Calculated properties

## PtSeTe (P21/m), neutral antisite Pt on the Te sublattice, 24-atom supercell, referenced to the pure elements
PET-OMat-S (machine-learned potential) results
energy of formation: 1.51 eV

## BaAlSnH (P3m1), neutral vacant Sn site, 36-atom supercell, referenced to the pure elements
DFT-r2SCAN results
remark: doubtful
energy of formation: 2.94 eV

## Ag4GeSb3Te8 (R-3m), neutral Ge-on-Te antisite (next to 3 Ag and 3 Sb), 32-atom cell, from the pure elements
DFT-HSE06 results
remark: doubtful: it includes the strain energy of another functional's geometry
energy of formation: 1.27 eV

## Sc4Al3N7 (Cm), neutral N vacancy (site 3 of 7), 42-atom cell, from the pure elements
DFT-PBEsol results
energy of formation: 3.47 eV

## Sc2Rh4Pt2B (I4/mmm), neutral antisite Rh on the Pt sublattice, 36-atom supercell, referenced to the pure elements
DFT-r2SCAN results
energy of formation: 0.53 eV

## Sc3SiC (Pm-3m), neutral antisite Si on the C sublattice, 35-atom supercell, referenced to the pure elements
DFT-PBEsol results
energy of formation: 3.94 eV

## Al2O3 (P63/mmc), neutral vacant Al site (5-fold site), 40-atom simulation cell, Al-rich chemical potentials
DFT-PBEsol results
energy of formation: 11.85 eV

## Mg4RhGa (I4/mcm), neutral vacant Rh site, 24-atom supercell, referenced to the pure elements
optB88-vdW results
remark: doubtful: it includes the strain energy of another functional's geometry
energy of formation: 2.06 eV